Crystal & Space group & Case & Method & Remark & Result \\
\hline
carbon dioxide & P6$_2$22 & - & HSE06 & doubtful & hole mass (harmonic mean over directions) 1.817 m_e \\
PdGeS$_2$Te & C2/m & - & r2SCAN & doubtful: it includes the strain energy of another functional's geometry & formation energy -0.3 eV/atom \\
Pb$_2$Zn$_2$SeTe$_3$ & P$\bar{4}$m2 & in the unit cell of Cd$_2$Zn$_2$SeTe$_3$ & r2SCAN & - & onset of strong absorption (10 per μm) 1.482 eV; reflectance at 589 nm 34.25 %; refractive index at 589 nm 3.608; extinction coefficient at 589 nm 0.846; refractive index at 193 nm 1.440; extinction coefficient at 193 nm 2.065 \\
Cu$_2$Ga$_2$SiGeSe$_8$ & C2 & - & SevenNet-0+D3(BJ) (machine-learned potential) & - & lowest optical phonon at the zone centre (negative if imaginary) 46.38 cm⁻¹ \\
ordered CdSe$_{0.2}$Te$_{0.8}$ & I$\bar{4}$ & - & MACE-MPA-0 (machine-learned potential) & - & elastic constant C44 18.69 GPa; Poisson's ratio (Hill average) 0.338; longitudinal speed of sound in a polycrystal 3.070 km/s; transverse speed of sound in a polycrystal 1.519 km/s; elastic Debye temperature 154.7 K \\
Co$_3$IrNi$_2$ & P2/m & - & r2SCAN & - & volume 11 Å³/atom \\
Ag$_2$CuInS$_4$ & I$\bar{4}$2m & biaxially strained by +1.6% in the (001) plane, cell otherwise fixed & r2SCAN & - & mean distance to the nearest neighbour 2.370 Å; shortest distance from Ag to its first shell of neighbours 2.516 Å; longest distance from Ag to its first shell of neighbours 2.516 Å \\
Al$_5$InP$_2$As$_4$ & P3m1 & ε_[1$\bar{1}$00] = +1%, uniaxial & GFN1-xTB (tight binding) & - & volume 22 Å³/atom \\
RuPdNi2B2 & Fmm2 & -0.8% biaxial strain in the (010) plane & r2SCAN & - & volume 10 Å³/atom \\
Mg$_2$TiVIr$_2$Zn$_2$ & P$\bar{4}$m2 & - & LDA (VWN) & - & density of states within about 0.2 eV of the Fermi level 0.714 states/eV per atom \\
InGeTe$_3$ & R$\bar{3}$ & biaxially strained by -3% in the (0001) plane & PBEsol+D3(BJ) & - & calculated band gap 0.3 eV \\
Co$_5$Ni$_3$ & Cmmm & ε_[100] = +1.5%, uniaxial & PBEsol+DMFT & - & calculated band gap 0.0 eV \\
Al3B3N4As2 & P3m1 & -1% biaxial strain in the (0001) plane & rev-vdW-DF2 & - & density of states within about 0.4 eV of the Fermi level 0.098 states/eV per atom; energy relative to the unstrained cell 2.452 meV/atom; mean in-plane stress, positive in tension -3.469 GPa \\
K$_4$NiPdS$_4$ & C2/m & biaxially strained by -3.6% in the (001) plane & HSE06 & - & longest distance from Pd to its first shell of neighbours 2.365 Å; strain normal to the (001) plane 2.587 % \\
Cu$_2$ZnBr$_2$I$_2$ & P1 & - & HSE06 & - & formation energy -0.7 eV/atom \\
Mg$_2$FePtO$_6$ & R$\bar{3}$ & - & r2SCAN & - & density 6.330 g/cm³; mean distance to the nearest neighbour 1.969 Å; lattice constant a 5.181 Å; lattice constant c 13.39 Å; mean distance from the Mg site to its 3 nearest neighbours 1.995 Å \\